First-principles data

[transition-state theory on HSE06-D3(BJ)//r²SCAN+rVV10 with a CCSD(T) cluster correction] F-covered amorphous SiO2 (4.1 F atoms/nm²), etch step (*O)3SiF + H(g) → (*O)2SiHF + *O• (H• breaking the Si-O back bond, from the Si side), at a site where one Si atom starts bonded to F at 1.56, O at 1.61, O at 1.62, O at 1.63 Å, 1.45 nm² cell (remark: this method missed its lab check on barriers; one patch of a glass that a learned potential made; one site of one small amorphous model; semilocal DFT tends to lower or remove radicals' barriers; the surface is metastable, as it has a lower form): log10 of the rate of crossing the barrier in s⁻¹ (from the gas at 1 Torr, per free site, 25 °C) = -46.6, log10 of the rate of crossing the barrier in s⁻¹ (from the gas at 1 Torr, per free site, 250 °C) = -24.4, log10 of the rate of crossing the barrier in s⁻¹ (from the gas at 1 Torr, per free site, 600 °C) = -12.6
[rev-vdW-DF2//r²SCAN+rVV10] bare monoclinic HfO2(-111), reaction WF6 → WF5* + F* (dissociative adsorption), 1.31 nm² cell (remark: r2SCAN+rVV10 missed its lab check on barriers): activation barrier (from the adsorbed state) = 0.25 eV, transition-state energy (relative to the separated reactants) = -1.86 eV, reverse barrier = 0.37 eV